crystal & case & method & remark & charge transition level above the a-InGa$_3$Zn$_2$O$_8$ VBM for 0 → +1, at the fixed geometry of the initial charge state [eV] & relaxation energy after the vertical transition from charge 0 to +1 [eV] & mass-weighted atomic displacement on charge capture or emission, ΔQ (+1/0) [amu^½ Å] \\
\hline
interstitial N near the interface of amorphous Al2O3 on amorphous InGa3Zn2O8 & 0.7 Å into the amorphous InGa3Zn2O8 from interface 2, bonded to 1 In + 2 O at charge +3, bonded to 1 Ga + 1 O + 2 Zn at charge -1 & HSE06 & one site in one model; the glass itself may hold the carrier; includes a wider rearrangement of the stack; this method missed its lab check; includes rebonding & 0.61 & 1.74 & 12.0 \\